First-principles data

freestanding Hf0.5Zr0.5O2 membrane with (112) faces and 8 cation layers, derived from the tetragonal P42/nmc polymorph, Miller indices referred to a 3.6 × 3.6 × 5.2 Å cell, alternating Hf and Zr planes, 1 HF adsorbed per 37 Å² cell on each surface by r2SCAN+rVV10 (remark: not checked against measurements; it may have no barrier to the lower form; sensitive to the arrangement of H; only metastable) -> average bond length d_avg in cation layer 7 counted from the side where the vacuum level is higher 2.108 Å, average bond length d_avg in cation layer 8 counted from the side where the vacuum level is higher 2.074 Å
slab model of the orthorhombic Pca21 ZrO2 (101) surface (free-standing, 8 cation layers), polar axis along c, 1×2 supercell, 1 O²⁻ transferred from the negative to the positive surface per 74 Å² by r2SCAN+rVV10 (remark: not checked against measurements) -> bond length averaged over cation layer 7 counting inward from the face toward which the polarization points 2.131 Å, bond length averaged over cation layer 8 counting inward from the face toward which the polarization points 2.075 Å
slab model of the orthorhombic Pca21 HfO2 (001) surface (free-standing, 8 cation layers), c as polar axis, both surfaces F-substituted, each with 2 × (2 F for one O) per 26 Å², P+ and P− faces as cut by r2SCAN+rVV10 (remark: not checked against measurements; the film left that phase as it relaxed, and what it became depends on the search) -> bond length averaged over cation layer 7 counting inward from the face toward which the polarization points 2.111 Å, bond length averaged over cation layer 8 counting inward from the face toward which the polarization points 2.077 Å
10-cation-layer rutile (P42/mnm) TiO2(001) slab in vacuum, under +2% biaxial strain, clean surfaces by r2SCAN+rVV10 (remark: not checked against measurements) -> average bond length d_avg in cation layer 7 counted from the side where the vacuum level is higher 1.942 Å, average bond length d_avg in cation layer 8 counted from the side where the vacuum level is higher 1.927 Å, average bond length d_avg in cation layer 9 counted from the side where the vacuum level is higher 1.936 Å, average bond length d_avg in cation layer 10 counted from the side where the vacuum level is higher 1.825 Å